Computed values

According to PBEsol on r²SCAN+rVV10 geometries, a slab model of the orthorhombic Pca21 HfO<sub>2</sub> (100) surface (free-standing, 6 cation layers) (polarization axis c, +3% applied biaxial strain, adsorbate-free) (remark: not checked against measurements) has an energy of the equally strained parent crystal relative to the unstrained bulk monoclinic (P21/c) phase of 140.1 meV per cation.
According to HSE06 on r²SCAN+rVV10 geometries, a slab model of the orthorhombic Pca21 Hf<sub>0.5</sub>Zr<sub>0.5</sub>O<sub>2</sub> (100) surface (free-standing, 6 cation layers) (bare slab strained biaxially to +1.5%, with c as the polar axis and Hf planes alternating with Zr planes) (remark: not checked against measurements) has an energy of the equally strained parent crystal relative to the unstrained bulk monoclinic (P21/c) phase of 88.1 meV per cation.